Calculated properties

| Compound | Space group | System | Theory | Remark | PAW-sphere p spin population of the atom [electrons] |
|---|---|---|---|---|---|
| α-aluminium oxide | - | (Si(Al)–Zn(Al)) defect complex, charge -1, spin 1/2, about C1 symmetry, nucleus: O with 3 Al at 1.79 to 1.91 Å, 2.36 Å from the atom with the most spin | HSE | this charge is never the stable one | 0.061 |
| c-boron nitride | - | (C(N)–Mg(B)) defect complex, charge +1, spin 1/2, about C1 symmetry, nucleus: N with 3 B at 1.50 to 1.52 Å and 1 Mg at 1.86 Å, 2.91 Å from the atom with the most spin | HSE | probably depends on the cell's size | 0.049 |
| ferroelectric orthorhombic hafnium dioxide | - | (N(O)–Ta(Hf)) defect complex, charge +1, spin 1/2, on the O site with 3 Hf at a mean 2.10 Å, about C1 symmetry, nucleus: N with 1 Ta at 2.00 Å and 2 Hf at 2.25 to 2.26 Å, part of the defect and with the most spin | HSE | the electron may be partly the host's own | 0.525 |
| wurtzite AlN | P63mc | Li on Al's site next to Mg on Al's site, charge 0, spin 3/2, about Cs symmetry, nucleus: N with 3 Al at 1.86 to 1.87 Å and 1 Li at 2.03 Å, 3.08 Å from the atom with the most spin | HSE | - | 0.141 |
| rutile (titania) | - | Mn(Ti), charge 0, spin 3/2, about D2h symmetry, nucleus: O with 1 Mn at 1.90 Å and 2 Ti at 1.93 to 2.00 Å, 1.9 Å from the atom with the most spin, mean of 4 alike | HSE | - | -0.005 |
| β-gallia | C2/m | (Li(Ga)–Sn(Ga)) defect complex, charge 0, spin 1/2, on the Ga site with 6 O at a mean 2.00 Å and the Ga site with 6 O at a mean 2.00 Å, about C1 symmetry, nucleus: O with 3 Ga at 1.84 to 1.96 Å, 2.98 Å from the atom with the most spin | HSE | - | 0.024 |
| HfZrO4 (hafnium zirconate) | Pc | (La(Zr)–Ti(Hf)) defect complex, polar orthorhombic phase, Hf and Zr in alternate (001) planes, charge 0, spin 1/2, about C1 symmetry, nucleus: O with 1 Ti at 1.92 Å, 1 O at 2.13 Å, 1 Zr at 2.13 Å and 1 La at 2.39 Å, 2.13 Å from the atom with the most spin | HSE | a lower, rearranged state exists | 0.351 |